formula, system, functional, remark, result
R-3 CaPtF6(01-12) on I-42d AgAlTe2(101), -, r²SCAN+rVV10, -, work of separation 0.83 J/m²; shortest distance across 1.70 Å; interface dipole 0.56 eV
Pca21 HfO2(210) on P-6m2 WN(0001), -, r²SCAN+rVV10, this method missed its lab check, static permittivity of the film along the normal 19.3
Nb₂Se (001)/bismuth silicon oxide (110) interface, -, r²SCAN+rVV10 with HSE06 band edges, this method failed a lab check: a barrier's change between two metals on one substrate, hole barrier 3.23 eV
Al(001)/Ge(001) interface with Te on the Ge site, impurity sheet density 1.55×10¹⁴ cm⁻², r²SCAN, a lone dopant may differ; an idealized interface; this method failed its lab check, "energy relative to the main interface site (in place of Ge, in the interior of Ge) 1.56 eV; energy relative to the main interface site (in place of Ge, in the sixth atomic layer of Ge) 1.47 eV; energy relative to the main interface site (in place of Ge, in the third atomic layer of Ge) 0.85 eV; energy relative to the main interface site (in place of Ge, in the second atomic layer of Ge) 0.11 eV; energy relative to the main interface site (in place of Ge, in the first atomic layer of Ge) 0.00 eV; energy relative to the main interface site (in place of Al, in the interior of Al) 1.49 eV"
interface between iron (110) and magnesium oxide (001) (rock salt structure), -, r²SCAN+rVV10, -, spacing 2.49 Å
interface between CuAu (101) and titanium nitride (001) (rock salt structure), -, r²SCAN+rVV10, -, work of separation 1.72 J/m²; work of adhesion (at most twice the metal's surface energy) 1.72 J/m²; contact angle 77 degrees; spacing 2.62 Å
ferroelectric orthorhombic zirconia (110) grown on cadmium cyanamide (011̄2), -, r²SCAN+rVV10 with HSE06 band edges, -, valence offset (film less substrate) -1.47 eV; conduction offset (film less substrate) 0.43 eV
germanium–ZnₓCd₁₋ₓS (x = 0.375) heterointerface on GaAs(110), -, HSE06+SOC, -, hole barrier from the first layer into the second 2.009 eV; computed first layer's gap 0.711 eV; computed second layer's gap 2.442 eV